Computed values

At the r²SCAN on HSE06 geometries level, O on C's site next to Sn on C's site in C [Fd-3m] (charge +1, spin 1/2, about Cs symmetry, nucleus: C with 3 C at 1.49 to 1.51 Å, with the most spin) (remark: in a test radical the isotropic part was over 25% off the all-electron value) shows an isotropic HFCC for ¹³C of 175 MHz and a ¹³C anisotropic hyperfine parameter b (A∥ = a + 2b) of 75.4 MHz.

According to PBEsol on HSE06 geometries, substitutional C on the O site paired with substitutional Si on the Hf site (C_{O}–Si_{Hf}) in HfO2 [Pca2_1, No. 29] (charge -1, spin 1/2, on the O site with 4 Hf at a mean 2.18 Å, about C1 symmetry, nucleus: C with 1 Si at 1.86 Å and 3 Hf at 2.32 to 2.42 Å, part of the defect and with the most spin) (remark: this charge is never the stable one; the electron may be partly the host's own) has an isotropic HFCC for ¹³C of 52.1 MHz, a ¹³C anisotropic hyperfine parameter b (A∥ = a + 2b) of 55.8 MHz and a N↑ − N↓ in the atom's Voronoi cell of 0.653 electrons.